Calculated properties

[HSE] NiAl (I41/amd), Ga substituting for Al, 1 in 18: substitution energy = 0.42 eV
[r²SCAN+D3(BJ)+SOC] hexagonal LaH₃O₃ (P6₃/m), (0001) surface, 9.5 Å thick: surface energy = 0.84 J/m2
[HISS+SOC] SrAgAl₂Si (Imm2), (100) surface, 6.3 Å thick (remark: doubtful): density of states within about 0.2 eV of the Fermi level = 0.429 states/eV per atom
[GGA-PBEsol] Ga4BP4Sb, (11-20) film, about 8 Å thick (on the ordered crystal's own axes), with As for the outermost P: electron affinity = 4.33 eV